Computed values

co-substituted layered hexagonal Al0.75Sc0.25N (no buckling allowed) with Zn at a cation fraction of 2.08% and O at an anion fraction of 2.08%, fully relaxed, single Al35Sc12ZnN47O SQS by r2SCAN (remark: not checked against measurements) => ΔE relative to wurtzite 132.8 meV per formula unit
dissociation of adsorbed Ti(CH3) into Ti(CH2)* and H* on Si-terminated C54 TiSi2(111) by optB88-vdW//rev-vdW-DF2 (remark: the same calculation in rev-vdW-DF2 missed its lab check; the barrier may be too low, as DFT didn't follow the whole path) => Ea from the adsorbed reactant 1.28 eV
(0001) I2 stacking fault in random hcp Ru0.667Ir0.333, before any segregation by r2SCAN (remark: this method missed its lab check) => stacking fault energy 412 mJ/m²
dissociative electron ionisation of isolated Co(CO)3 (products: Co(CO)2, CO⁺, 2 e⁻) by r2SCAN-D4//ωB97X-D3(BJ) (remark: not checked against measurements; the double hybrid and the other functionals disagree) => Eth (thermochemical, 0 K) 15.58 eV
Si(100)-(2×1), with one F on each dimer atom, surface Si atom (bonded to 3 Si, and to Cl of the adsorbate; 1.5 Å below the adsorbate-free surface's top heavy atom) beside reacted ZrCl4 (split into Cl3FZr (with F from the slab, on F) and Cl (on Si)), coverage 0.85 per nm² by r2SCAN ΔSCF on r2SCAN+rVV10 geometries (remark: its lab check passed, but had no case like this; other products may be lower) => Si 2p3/2 binding energy (referenced to the vacuum level of the adsorbate-free surface, calibrated to one measured line) 106.37 eV, XPS chemical shift of Si 2p3/2 from the substrate component 0.83 eV, initial-state contribution to the substrate-referenced silicon 2p3/2 binding-energy shift 0.57 eV, Si 2p3/2 core-level shift from the substrate line (final-state part only) 0.26 eV
amorphous InGaZnO4 of low density (4.75 g/cm³), O atom (bonded to 2 In and 2 Zn at 2.00 to 2.24 Å), defect-free, quenched sample 2 by r2SCAN with semicore states (remark: such values missed their lab check; a learned potential made the glass; the sign means little, as η is near 1) => ¹⁷O quadrupole coupling C_Q (eQV_zz/h) 3.43 MHz
amorphous In-Ga-Zn oxide (In:Ga:Zn = 10:1:1), In atom (bonded to 6 O; 2.64 Å from the defect) at interstitial H (charge +1; as a hydroxyl; nearest metals In at 2.6 Å, In at 2.6 Å, Ga at 2.7 Å, In at 3.1 Å and Zn at 3.2 Å) by LAK on r2SCAN geometries (remark: such values missed their lab check, which had only other elements; a learned potential made the glass; the sign means little, as η is near 1) => C_Q (e²qQ/h) of ¹¹⁵In 109 MHz
clean InN(0001) with a 2×2 In-adatom reconstruction, reaction SiH4(g) → SiH3* + H* (dissociative adsorption; SiH3 goes to the In adatom and H to the In rest atom) at an adatom and the nearest rest atom (bare In and bare In), 1.30 nm² slab cell by RPBE//r2SCAN+rVV10 (remark: r2SCAN+rVV10 missed its lab check on barriers; its electronic state is in doubt; other bonds change too) => ΔETS with reactants at infinite separation as reference 0.43 eV
aqueous germanium–hydrogen bond oxidation in the GeH(SiH3)F–H cluster model of SiGe with H2O2 as the oxidant, 3 more waters included explicitly, 1 mol dm⁻³ etchant, oxidation proceeds stepwise by ωB97M-V/SMD//B3LYP-D4 (remark: this method missed its lab check; probably too high, as this functional overestimates saddles with a long O-O bond) => electronic energy of the second transition state relative to the separated reactants (H-O forms, Ge-H breaks and O-O breaks) 95.5 kJ/mol
Mo(321) slab with a CHC adsorbate layer, simulation cell of 1.11 nm² in the surface plane by rev-vdW-DF2 (remark: a forced packing, past saturation) => Φ at 11.7 adsorbates per nm² 3.98 eV, average QTAIM (Bader) charge per adsorbate at 11.7 nm⁻² -0.90 e
gaseous Te2, name: ditellurium by B2GP-PLYP-D3(BJ)//ωB97X-D3(BJ) => EA_adiab 2.08 eV
gas-phase ion-pair dissociation e⁻ + CCl3I → CCl2I⁺ + Cl⁻ + e⁻ by B2GP-PLYP-D3(BJ)//ωB97X-D3(BJ) (remark: not checked against measurements) => Eth (thermochemical, 0 K) 7.03 eV